Calculated properties

| Formula | Space group | Method | Result |
|---|---|---|---|
| La2Cu3Au2 | #12 | r²SCAN | states at the Fermi level per eV per atom of its element (La 5d) 0.87; states at the Fermi level per eV per atom of its element (La 4f) 0.10; states at the Fermi level per eV per atom of its element (Cu 3d) 0.074; states at the Fermi level per eV per atom of its element (Au 5d) 0.055 |
| MgCo3Ga2 | #123 | r²SCAN | states at the Fermi level per eV per atom of its element (Co 3d) 0.57; states at the Fermi level per eV per atom of its element (Ga 4s) 0.008; states at the Fermi level per eV per atom of its element (Ga 4p) 0.10 |
| Sr2CoFeO6 | #139 | r2SCAN+U | states at the Fermi level per eV per atom of its element (Sr 4d) 0.003; states at the Fermi level per eV per atom of its element (Co 3d) 0.095; states at the Fermi level per eV per atom of its element (Fe 3d) 0.10; states at the Fermi level per eV per atom of its element (O 2p) 0.15 |
| MnRh2Ir | I4/mmm | r²SCAN | states at the Fermi level per eV per atom of its element (Mn 3d) 0.51; states at the Fermi level per eV per atom of its element (Rh 4d) 0.85; states at the Fermi level per eV per atom of its element (Ir 5d) 0.96 |
| Rh5IrPd2 | #139 | r²SCAN | states at the Fermi level per eV per atom of its element (Rh 4d) 1.23; states at the Fermi level per eV per atom of its element (Ir 5d) 1.25; states at the Fermi level per eV per atom of its element (Pd 4d) 1.19 |
| V4Rh4Pt5 | #87 | r²SCAN | states at the Fermi level per eV per atom of its element (V 3d) 1.06; states at the Fermi level per eV per atom of its element (Rh 4d) 0.67; states at the Fermi level per eV per atom of its element (Pt 5d) 0.33 |
| Ni2GeSe3 | #44 | r²SCAN | states at the Fermi level per eV per atom of its element (Ni 3d) 1.05; states at the Fermi level per eV per atom of its element (Ge 4s) 0.047; states at the Fermi level per eV per atom of its element (Ge 4p) 0.15; states at the Fermi level per eV per atom of its element (Se 4p) 0.33 |
| Mg(NO3)3 | Cc | r²SCAN | states at the Fermi level per eV per atom of its element (N 2p) 0.002; states at the Fermi level per eV per atom of its element (O 2p) 0.65 |
| MgCrPt6 | #123 | r²SCAN | states at the Fermi level per eV per atom of its element (Cr 3d) 2.46; states at the Fermi level per eV per atom of its element (Pt 5d) 1.03 |
| YAl2Ge | #123 | r²SCAN | states at the Fermi level per eV per atom of its element (Y 4d) 0.37; states at the Fermi level per eV per atom of its element (Al 3p) 0.25; states at the Fermi level per eV per atom of its element (Ge 4s) 0.077; states at the Fermi level per eV per atom of its element (Ge 4p) 0.22 |
| La3Ag5Zn6 | #71 | r²SCAN | states at the Fermi level per eV per atom of its element (La 5d) 1.06; states at the Fermi level per eV per atom of its element (La 4f) 0.12; states at the Fermi level per eV per atom of its element (Ag 4d) 0.040; states at the Fermi level per eV per atom of its element (Zn 3d) 0.006 |
| YRhGe2 | #71 | r²SCAN | states at the Fermi level per eV per atom of its element (Y 4d) 0.32; states at the Fermi level per eV per atom of its element (Rh 4d) 0.26; states at the Fermi level per eV per atom of its element (Ge 4s) 0.021; states at the Fermi level per eV per atom of its element (Ge 4p) 0.17 |
| K2NiF4-type Sr2FeO4 | - | r2SCAN+U | states at the Fermi level per eV per atom of its element (Sr 4d) 0.008; states at the Fermi level per eV per atom of its element (Fe 3d) 0.14; states at the Fermi level per eV per atom of its element (O 2p) 0.11 |
| Ca2Rh3AlSi4 | P-4m2 | r²SCAN | states at the Fermi level per eV per atom of its element (Ca 3d) 0.37; states at the Fermi level per eV per atom of its element (Rh 4d) 0.59; states at the Fermi level per eV per atom of its element (Al 3p) 0.18; states at the Fermi level per eV per atom of its element (Si 3p) 0.46 |
| Zr2Pd3Al | #194 | r²SCAN | states at the Fermi level per eV per atom of its element (Zr 4d) 1.09; states at the Fermi level per eV per atom of its element (Pd 4d) 0.24; states at the Fermi level per eV per atom of its element (Al 3p) 0.37 |
| Hf4Fe3Ir | #47 | r²SCAN | states at the Fermi level per eV per atom of its element (Hf 5d) 0.31; states at the Fermi level per eV per atom of its element (Fe 3d) 0.38; states at the Fermi level per eV per atom of its element (Ir 5d) 0.37 |
| CaRuIn4 | #51 | r²SCAN | states at the Fermi level per eV per atom of its element (Ca 3d) 0.32; states at the Fermi level per eV per atom of its element (Ru 4d) 1.06; states at the Fermi level per eV per atom of its element (In 5s) 0.037; states at the Fermi level per eV per atom of its element (In 5p) 0.46 |
| Mg2Pt3Zn | P-3m1 | r²SCAN | states at the Fermi level per eV per atom of its element (Pt 5d) 0.49; states at the Fermi level per eV per atom of its element (Zn 3d) 0.009 |
| Ba3Au2P4 | C2/m | r2SCAN+rVV10 | states at the Fermi level per eV per atom of its element (Ba 5d) 0.62; states at the Fermi level per eV per atom of its element (Au 5d) 0.055; states at the Fermi level per eV per atom of its element (P 3p) 0.17 |
| PaIrPd2 | #123 | r²SCAN | states at the Fermi level per eV per atom of its element (Pa 6d) 0.034; states at the Fermi level per eV per atom of its element (Pa 5f) 0.69; states at the Fermi level per eV per atom of its element (Ir 5d) 0.020; states at the Fermi level per eV per atom of its element (Pd 4d) 0.013 |
| LaIr4B4 | #86 | r²SCAN | states at the Fermi level per eV per atom of its element (La 5d) 0.27; states at the Fermi level per eV per atom of its element (La 4f) 0.041; states at the Fermi level per eV per atom of its element (Ir 5d) 0.34; states at the Fermi level per eV per atom of its element (B 2p) 0.095 |
| NiPdPtAu | #99 | r²SCAN | states at the Fermi level per eV per atom of its element (Ni 3d) 1.04; states at the Fermi level per eV per atom of its element (Pd 4d) 0.52; states at the Fermi level per eV per atom of its element (Pt 5d) 0.53; states at the Fermi level per eV per atom of its element (Au 5d) 0.15 |
| La2Ni4RhSb3 | #115 | r²SCAN | states at the Fermi level per eV per atom of its element (La 5d) 0.65; states at the Fermi level per eV per atom of its element (La 4f) 0.11; states at the Fermi level per eV per atom of its element (Ni 3d) 0.98; states at the Fermi level per eV per atom of its element (Rh 4d) 2.00; states at the Fermi level per eV per atom of its element (Sb 5s) 0.028; states at the Fermi level per eV per atom of its element (Sb 5p) 0.44 |
| Ti5Cu | #189 | r²SCAN | states at the Fermi level per eV per atom of its element (Ti 3d) 1.16; states at the Fermi level per eV per atom of its element (Cu 3d) 0.17 |
| Pt4AgAu4 | #139 | r²SCAN | states at the Fermi level per eV per atom of its element (Pt 5d) 0.86; states at the Fermi level per eV per atom of its element (Ag 4d) 0.065; states at the Fermi level per eV per atom of its element (Au 5d) 0.19 |
| In2AmTe4 | #66 | r2SCAN+rVV10 | states at the Fermi level per eV per atom of its element (In 5s) 0.004; states at the Fermi level per eV per atom of its element (In 5p) 0.002; states at the Fermi level per eV per atom of its element (Am 6d) 0.010; states at the Fermi level per eV per atom of its element (Am 5f) 0.47; states at the Fermi level per eV per atom of its element (Te 5s) 0.001; states at the Fermi level per eV per atom of its element (Te 5p) 0.012 |
| Cu4Ti7S16 | #160 | r²SCAN | states at the Fermi level per eV per atom of its element (Cu 3d) 0.22; states at the Fermi level per eV per atom of its element (Ti 3d) 0.11; states at the Fermi level per eV per atom of its element (S 3p) 0.077 |
| La3PdGa3Ge2 | #189 | r²SCAN | states at the Fermi level per eV per atom of its element (La 5d) 0.60; states at the Fermi level per eV per atom of its element (La 4f) 0.064; states at the Fermi level per eV per atom of its element (Pd 4d) 0.25; states at the Fermi level per eV per atom of its element (Ga 4s) 0.049; states at the Fermi level per eV per atom of its element (Ga 4p) 0.24; states at the Fermi level per eV per atom of its element (Ge 4s) 0.026 |
| LaScIr2Al | #119 | r²SCAN | states at the Fermi level per eV per atom of its element (La 5d) 0.63; states at the Fermi level per eV per atom of its element (La 4f) 0.088; states at the Fermi level per eV per atom of its element (Sc 3d) 0.55; states at the Fermi level per eV per atom of its element (Ir 5d) 0.35; states at the Fermi level per eV per atom of its element (Al 3p) 0.43 |
| maldonite (Au2Bi) | - | r²SCAN | states at the Fermi level per eV per atom of its element (Au 5d) 0.037; states at the Fermi level per eV per atom of its element (Bi 6s) 0.017; states at the Fermi level per eV per atom of its element (Bi 6p) 0.37 |
| Ca3PdZn3 | #12 | r²SCAN | states at the Fermi level per eV per atom of its element (Ca 3d) 0.55; states at the Fermi level per eV per atom of its element (Pd 4d) 0.11; states at the Fermi level per eV per atom of its element (Zn 3d) 0.006 |
| Ti4Ta2Ge3C3 | #15 | r²SCAN | states at the Fermi level per eV per atom of its element (Ti 3d) 0.64; states at the Fermi level per eV per atom of its element (Ta 5d) 0.51; states at the Fermi level per eV per atom of its element (Ge 4s) 0.020; states at the Fermi level per eV per atom of its element (Ge 4p) 0.22; states at the Fermi level per eV per atom of its element (C 2p) 0.055 |